crystal; symmetry; case; method; DOS near EF (about ±0.4 eV) [states/eV per atom]
tetragonal intermetallic MgRh2Pt; P4/mmm; Ca dopant on a Mg site, 1 in 8; HSE; 0.485
tetragonal intermetallic NbRu; P4/mmm; -; optPBE-vdW; 1.167